Calculated properties

RPBE//r2SCAN+rVV10 predicts that the reaction Hf(NMe2)* + 3 F* → Hf vacancy + HfF3(NMe2)(g) at a top Hf atom (originally bonded to already come out onto the surface, 6.3 Å from its site, and has 6 F) on fluorinated m-HfO₂(1̄11) with 18.3 F/nm² (rebuilt surface structure, A_cell = 1.31 nm²) (remark: not checked against measurements; the surface has many rebuilt forms, and lower ones may exist; the surface is metastable, as it has a lower form) has an energy required for desorption of the etch product of 0.98 eV.

r2SCAN+rVV10 predicts that the reaction HfBr* + 3 F* → Hf vacancy + HfF3Br(g) at a top Hf atom (originally bonded to 6 F) on glassy HfF₄ (lateral cell area of 1.39 nm²) (remark: not checked against measurements; one site of one small amorphous model) has an energy required for desorption of the etch product of 3.00 eV.

RPBE//r2SCAN+rVV10 predicts that the reaction Al(acnac)* + 2 F* → Al vacancy + AlF2(acnac)(g) (acnac = 4-iminopent-2-en-2-olate) at a top Al atom (originally bonded to 3 O and 3 F) on fluorinated α-Al₂O₃(0001) with 15.3 F/nm² (lateral cell area of 1.37 nm²) (remark: not checked against measurements) has an energy required for desorption of the etch product of 0.19 eV.

rev-vdW-DF2//r2SCAN+rVV10 gives the reaction AlBr* + 2 F* → Al vacancy + AlF2Br(g) at a top Al atom (originally bonded to 5 F) on amorphous AlF3 (1.39 nm² cell) (remark: not checked against measurements; one site of one small amorphous model) an energy required for desorption of the etch product of 3.57 eV.